## rutile germanium dioxide, Cr incorporated on the Ge sublattice (Cr_Ge), charge -1, spin 3/2, about D2h symmetry, nucleus: Ge with 6 O at 1.84 to 1.92 Å, 2.86 Å from the atom with the most spin, mean of 2 alike
DD-PBE0 on HSE06 geometries results
CQ(⁷³Ge): -24.5 MHz
Voronoi spin population of the atom: 0.006 electrons